Ni4B3 (Pnma), at 3 GPa by r2SCAN → longest Ni–neighbour distance in the first coordination sphere 2.598 Å, change in cell volume -1.051 %
PtNi7 (Cmmm), +2.4% biaxial strain in the (001) plane by PBEsol → longest Ni–neighbour distance in the first coordination sphere 2.652 Å, (001) out-of-plane strain -3.036 %
Co7Ni5 (#25), +2% uniaxial strain parallel to [001] by PBEsol → longest Ni–neighbour distance in the first coordination sphere 2.488 Å, average transverse strain -0.728 %
La2Ni3 (#64), -1% uniaxial strain parallel to [001] by r2SCAN → longest Ni–neighbour distance in the first coordination sphere 2.488 Å, average transverse strain 0.445 %
CoPd2NiSi4 (#6), -2% isotropic strain within the (001) plane by r2SCAN → longest Ni–neighbour distance in the first coordination sphere 2.781 Å, (001) out-of-plane strain 1.526 %
HfNi3Si4 (#6), -3% isotropic strain within the (010) plane by r2SCAN → longest Ni–neighbour distance in the first coordination sphere 2.486 Å, (010) out-of-plane strain 3.393 %
FePtNi4 (#65), +1.5% isotropic strain within the (100) plane by r2SCAN → longest Ni–neighbour distance in the first coordination sphere 2.626 Å, (100) out-of-plane strain -1.760 %
Ru2Co3Ni (#6), pressurized to 4.5 GPa by r2SCAN → longest Ni–neighbour distance in the first coordination sphere 2.620 Å, change in cell volume -1.766 %
Fe2Co5Ni5 (#12), +0.5% isotropic strain within the (010) plane by PBEsol → longest Ni–neighbour distance in the first coordination sphere 2.498 Å, (010) out-of-plane strain -0.586 %
Ni5Al6 (Immm), -1% biaxial strain in the (001) plane by r2SCAN → longest Ni–neighbour distance in the first coordination sphere 2.852 Å, (001) out-of-plane strain 0.605 %
W2Ru5Ni (Amm2), +1% biaxial strain in the (001) plane by r2SCAN → longest Ni–neighbour distance in the first coordination sphere 2.748 Å, (001) out-of-plane strain -0.753 %
Ti2Pd3NiGe3 (#38), -0.75% isotropic strain within the (001) plane by r2SCAN → longest Ni–neighbour distance in the first coordination sphere 2.526 Å, (001) out-of-plane strain 0.743 %